Compound & Symmetry & Case & Theory & Remark & Result & experiment \\
\hline
(001)-oriented rock-salt SnTe surface & - & 15.7 Å film & r²SCAN & - & electron affinity χ 3.8 eV & SnTe (Fm-3m): electron affinity = 4.2 eV (8e+20 carriers per cm³, from Al-Al2O3-SnTe junction, tunnelling) \\
GaSb & - & slab cut parallel to the (10$\bar{1}$0) plane, about 8 Å thick, with P for the outermost Sb & PBEsol & - & calculated direct gap E$_{g}$,dir 0.685 eV & - \\
ordered SiAs$_{0.5}$P$_{0.5}$ & - & neutral arsenic vacancy (site 3 of 3) in a sheet, 36-atom cell & HSE03 & doubtful & VBM depth below vacuum 5.2 eV & - \\
In$_{5}$BN$_{6}$ & Cm, No. 8 & neutral indium self-interstitial, 36-atom cell & PBE & - & maximum host-atom displacement 2.187 Å & - \\
CSi$_{5}$ & C2/m, No. 12 & - & r²SCAN & doubtful: it includes the strain energy of another functional's geometry & E$_{f}$ 0.3 eV/atom & - \\
ZrO$_{2}$ & Pbcn, No. 60 & neutral oxygen vacancy, 24-atom cell & PBE & - & mean radial shift ⟨Δr⟩ of the defect's first neighbours (negative if inward) 0.014 Å; maximum host-atom displacement 0.083 Å & - \\
NbSnPtSe$_{5}$S & - & two-dimensional structure & PBEsol & - & average distance from each atom to its closest neighbor 2.523 Å; thickness d from the bottommost to the topmost atom 3.346 Å; lattice parameter a 3.613 Å; lattice constant b 18.39 Å; S–neighbour distance averaged over the 3 closest atoms 2.444 Å; Se–neighbour distance averaged over the 3 closest atoms 2.622 Å & - \\
AgSrN & P4$_{2}$/mmc, No. 131 & - & PBE & - & lattice parameter a 4.101 Å; length of lattice vector c 7.209 Å & - \\
(100)-oriented TaVN surface & P4/nmm, No. 129 & 4.6 Å film & PBE & - & mean density of states in a window of roughly ±0.2 eV centred on E$_{F}$ 0.821 states/eV per atom & - \\
In3GaBr3 & Pm-3m & Ge substituting for Ga, 1 in 4 & PBE & - & ΔE$_{sub}$ -0.1 eV & - \\
FeB-type TiSi & Pnma & (001) surface, 7.5 Å film & PBEsol & doubtful: it includes the strain energy of another functional's geometry & E$_{surf}$ 2.7 J/m² & - \\
ordered In$_{0.25}$Ga$_{0.75}$Sb$_{0.75}$As$_{0.25}$ & Amm2, No. 38 & - & PBE & - & volume per atom 30 Å³/atom & - \\
Sn$_{2}$CGe & R3m, No. 160 & neutral germanium vacancy, 28-atom cell & PBEsol & - & mean density of states in a window of roughly ±0.4 eV centred on E$_{F}$ 0.194 states/eV per atom & - \\
TaNb3O8 & Cmmm & neutral O vacancy (site 1 of 3), 24-atom cell, from the pure elements & PBEsol & - & E$_{form}$ 5.8 eV & - \\
Ga$_{2}$AlP$_{3}$ & - & slab cut parallel to the (010) plane, about 12 Å thick ({110} on the underlying cubic axes), with N for the outermost P & PBE & - & average distance from each atom to its closest neighbor 2.152 Å; thickness d from the bottommost to the topmost atom 8.684 Å; shortest interatomic distance between a substituted site and the remainder of the film 1.853 Å & - \\
(11$\bar{2}$0)-oriented ordered Si$_{0.5}$Ge$_{0.25}$Sn$_{0.25}$ surface & R3m, No. 160 & 6.2 Å film, hydrogen-capped & PBEsol & doubtful: it includes the strain energy of another functional's geometry & excess energy per unit surface area vs. the bulk and free H$_{2}$ molecules 0.173 J/m² & - \\
PtNiGe2 & P21/m & (010) surface, 3.6 Å film & PBEsol & - & workfunction 4.9 eV & - \\
(100)-oriented ordered Ta$_{0.5}$Nb$_{0.5}$N surface & Imm2, No. 44 & 8.8 Å film & PBEsol & - & workfunction 4.3 eV & - \\
Cd2PCl & P3m1 & (11-20) surface, 4.3 Å film & PBE+D3(BJ) & - & calculated bandgap energy 2.0 eV & - \\
TiNiSi2 & P4/mmm & neutral Ti vacancy, 32-atom cell, from the pure elements & LDA & doubtful: it includes the strain energy of another functional's geometry & E$_{form}$ 1.9 eV & - \\
ordered Hf$_{0.5}$Zr$_{0.5}$N & P$\bar{6}$m2, No. 187 & vanadium at the zirconium position, 1 in 9 & r²SCAN & - & lattice parameter a 3.140 Å; length of lattice vector c 5.445 Å; mean distance between the dopant and its 6 nearest neighbours 2.233 Å; lattice volume change on a per-atom basis -1.409 % & - \\
(11$\bar{2}$0)-oriented ordered Ga$_{0.25}$Al$_{0.75}$As surface & P$\bar{3}$m1, No. 164 & 3.7 Å film & PET-OMAD-S (machine-learned potential) & - & E$_{surf}$ 0.3 J/m² & - \\
Mn$_{4}$Al$_{11}$ & P$\bar{1}$, No. 2 & zinc at the aluminum position (site 3 of 6), 1 in 22 & RPBE & doubtful: it includes the strain energy of another functional's geometry & ΔE$_{sub}$ 0.6 eV & - \\
(110)-oriented WMo$_{2}$ surface & I4/mmm, No. 139 & 8.9 Å film & PET-OMat-S (machine-learned potential) & - & E$_{surf}$ 2.9 J/m² & - \\